compound; case; functional; remark; σ_peak (O K-edge absorption, 1st of 3 peaks) [Mb]; absolute height of the 2nd of 3 peaks in the oxygen K-edge absorption spectrum [Mb]; O K-edge XAS peak height (absolute cross section, 3rd of 3 peaks) [Mb]
amorphous InGaZnO₄; "O atom (of a hydroxyl; neighbours In at 2.12 Å (which has 6 O), In at 2.13 Å (6 O); H at 0.963 Å; 0.96 Å from the defect) at interstitial H (charge +1; as a hydroxyl; nearest metals In at 2.6 Å, In at 2.7 Å, Ga at 3.0 Å, Ga at 3.0 Å and Zn at 3.4 Å), broadening width 1 eV, energies corrected to reproduce the experimental peak in ZnO"; r2SCAN with a full core hole; "not checked against measurements; a learned potential made the glass"; 1.28; 1.02; 0.60